Computed values

Crystal & Symmetry & Theory & Remark & Result \\
\hline
PbBi intermetallic & P$\bar{6}$m2, #187 & r2SCAN & - & mass per unit volume 11.04 g/cm3; energy above the lowest-energy combination of other phases 94 meV/atom; E$_{coh}$ 2.46 eV atom⁻¹; density of states at the Fermi energy 0.53 per eV per atom \\
I-42d CuBS2(103) on P-421m BaSe3(101) & - & r2SCAN+rVV10 with HSE06 band edges & - & valence-band edge of CuBS$_2$ above that of BaSe$_3$ -0.310 eV; conduction-band edge of CuBS$_2$ above that of BaSe$_3$ 0.569 eV \\
WSe$_2$/MoO$_3$ vdW heterojunction & - & r2SCAN+rVV10 & unreliable, as it has next to no gap & binding energy per unit area 13.4 meV Å⁻²; vdW gap width 3.01 Å \\
Pd on InGaAs2(110) & - & r2SCAN & - & interfacial energy per unit area (γ$_{int}$) -1.23 J m⁻² \\
cuprite Cu$_2$O (111) covered by cubic Si (111) & - & r2SCAN+rVV10 & - & work of separation 2.46 J m⁻²; shortest interatomic distance across the interface 1.66 Å; interface dipole potential step ΔV 0.214 eV \\
P4/mbm Nb3B2(111) on P212121 BaGeO3(001) & - & r2SCAN+rVV10 & - & shortest interatomic distance across the interface 2.00 Å; interface dipole potential step ΔV 1.52 eV \\
tetragonal MnF$_2$ (100)/monoclinic Pb$_2$O$_3$ (10$\bar{1}$) heterostructure & - & r2SCAN+rVV10 with HSE06 band edges & - & valence-band edge of MnF$_2$ above that of Pb$_2$O$_3$ 0.0122 eV; conduction-band edge of MnF$_2$ above that of Pb$_2$O$_3$ 2.84 eV \\
PtTe2 on GeS & - & HSE06 with r2SCAN's spin-orbit shift & - & calculated bandgap of GeS 2.38 eV; calculated bandgap of PtTe$_2$ 0.646 eV \\
rhombohedral MoB$_2$ (10$\bar{1}$1) covered by bcc Na (110), fit 2 & - & r2SCAN+rVV10 & - & work of separation 1.72 J m⁻²; shortest interatomic distance across the interface 2.55 Å; junction contact potential -2.26 eV \\
cubic Si (111) covered by bcc W (111), fit 2 & - & r2SCAN+rVV10 & this method failed a lab check: work of separation & work of separation 4.72 J m⁻² \\
WS$_2$/MoS$_2$ vdW heterojunction & - & r2SCAN+rVV10 with HSE06 band edges & - & conduction-band edge of WS$_2$ above that of MoS$_2$ 0.358 eV \\
trirutile MgSb$_2$O$_6$ (101) covered by orthorhombic W$_2$C (010) & - & r2SCAN+rVV10 & - & shortest interatomic distance across the interface 1.83 Å; interface dipole potential step ΔV -0.414 eV \\